Computed values

At the r2SCAN+D3(BJ)-ATM level, NaH6PO6 (space group P212121) (at 2.5 GPa) shows a calculated band gap of 6.34 eV.

According to GGA-PBEsol, Ru<sub>2</sub>BaAsP (space group I4mm, no. 107) has a bulk modulus of 92 GPa.

According to HSE, Rh<sub>2</sub>CoSe<sub>4</sub> (space group C2/m, no. 12) has a magnetic moment of 0.15 μB/atom.

According to HSE, Nb5VCoCu (space group Pmm2) (remark: doubtful: it includes the strain energy of another functional's geometry) has a formation energy of 0.12 eV/atom.